## rhombohedral calcium hafnate (CaHfO3) (R-3, no. 148), (11-20) surface plane, 5.5 Å film
HISS results
remark: doubtful: it includes the strain energy of another functional's geometry
E_surf: 1.34 J/m2

## SrNiCuSi (R3m), (11-20) surface, 6.1 Å film
LDA results
work function: 2.98 eV

## monoclinic YScTa2Ir4P4 (Pm, no. 6)
PET-OMAD-S (machine-learned potential) results
average volume per atom: 17.7 A^3/atom

## tetragonal Ca-Ga-Al compound Ca2Ga2Al5 (P4/mmm, no. 123), Si substituting for Ga, 1 in 8
TM results
electronic density of states near the Fermi level (within about 0.4 eV): 0.331 states/eV per atom

## MoPd5 (Cmmm), (010) surface, 17.4 Å film
optB86b-vdW results
electronic density of states near the Fermi level (within about 0.2 eV): 0.959 states/eV per atom

## CdZn4S2Te3 (Cm), (010) surface, 6.2 Å film
WC results
calculated Eg^dir: 2.102 eV

## Ba2Fe2OSe2F2 (I4/mmm), neutral F vacancy, 36-atom cell
GGA-PBEsol results
electronic density of states near the Fermi level (within about 0.4 eV): 0.384 states/eV per atom
degree of spin polarisation around EF: -54.98 %
net spin magnetization integrated over the cell: 30.92 Bohr magnetons
maximum atom-resolved spin moment: 3.250 Bohr magnetons

## tetragonal Ta-Sn compound Ta3Sn (P4/mmm, no. 123), neutral antisite Ta on the Sn sublattice, 32-atom cell, Ta-rich
GGA-PBEsol results
formation energy: 0.11 eV

## CaZnIn4, (110) film, about 13 Å thick (on the ordered crystal's own axes), with Sr for the outermost Ca
HISS results
calculated VBM–CBM gap: 0.00 eV

## tetragonal calcium zinc platinum germanide CaZnPtGe2 (I-4m2, no. 119), (100) surface plane, 4.2 Å film
BEEF-vdW results
remark: doubtful
electronic density of states near the Fermi level (within about 0.2 eV): 0.406 states/eV per atom

## tetragonal zirconium tantalum nitride ZrTa2N (P4/nmm, no. 129), (100) surface plane, 4.9 Å film
r²SCAN results
E_surf: 2.61 J/m2

## Sc4BiTe3 (Cmmm)
GGA-PBEsol results
average volume per atom: 24.9 A^3/atom